Simulation summary

Pa2N3F in C2/m / HSE06 / calculated lowest direct bandgap: 2.98 eV / bandgap calculated with spin–orbit coupling (SOC): 2.89 eV / calculated minimum direct band gap with spin-orbit coupling: 2.93 eV
Fr2Na3H5 in C2/m / HSE06 / calculated lowest direct bandgap: 4.01 eV / bandgap calculated with spin–orbit coupling (SOC): 4.00 eV / calculated minimum direct band gap with spin-orbit coupling: 4.00 eV